At the r2SCAN+U+rVV10 level, the (100) surface of TaVO5 (P21/c) shows a surface energy of 0.82 J/m2.
At the r2SCAN+rVV10 level, Ge3SiTe4 (R-3m) shows a density of 5.64 g/cm³, a cohesive energy of 3.39 eV/atom and a states at Fermi level of 0.064 per eV per atom.